Calculated properties

When single Sc atom on freestanding pristine monolayer 1H-MoTe2 is calculated with rev-vdW-DF2 on r2SCAN+rVV10 geometries (remark: the same calculation in r2SCAN+rVV10 missed its lab check; at its deepest site the atom has taken the place of one Mo, which it pushed off), the Eb at the lowest-energy site, relative to the free atom (positive = bound) is 3.45 eV.